DFT results

TiZrPb2O6 (Cm, no. 8), neutral lead monovacancy (VPb) (5-fold site), 40-atom cell, from the pure elements by DFT-PBEsol => formation enthalpy 4.2 eV